Simulation summary

Calculations on the reaction O-Mn(C5H5)* + H2S → O-Mn(SH)* + CpH (co-reactant's ligand exchange; following O-H* + MnCp2 → O-Mn(C5H5)* + CpH; the grafted Mn is bonded to one O and one OH of the surface) on OH-terminated α-cristobalite SiO2(101), 4.9 single SiOH/nm² (surface cell area 1.63 nm²) with r²SCAN+rVV10 (remark: not checked against measurements; the reference surface isn't in its lowest form; the reference surface relaxed to a lower form) yield an E_ads of the unreacted molecule (negative = bound) of -0.53 eV, an E_rxn (separated products vs. separated reactants) of -0.10 eV, an E_rxn with the gaseous product still adsorbed, relative to the separated reactants of -0.92 eV and an energy of desorption of the gaseous product of 0.82 eV.